Computed values

GGA-PBEsol run on ReCoSi2 (space group P2_1, No. 4), (001) facet, 9.3 Å thick finished: specific surface energy = 2.73 J/m²
GGA-PBE run on NiSi (space group Pmmn, No. 59), (100) facet, 10.4 Å thick finished: density of states within about 0.2 eV of the Fermi energy = 0.355 states/eV per atom
GGA-PBE run on MgZnGeO4 (space group Imma, No. 74) (remark: doubtful) finished: direction-averaged hole mass mh (harmonic mean) = 1.411 m_e, highest Γ-point phonon frequency of the simulation cell = 707.2 cm⁻¹
r²SCAN run on C40 VSi2, (0001) facet, 8.4 Å thick (remark: doubtful) finished: work function Φ = 4.07 eV [experiment: VSi2 (P6222): work function = 3.2 eV (298 K)]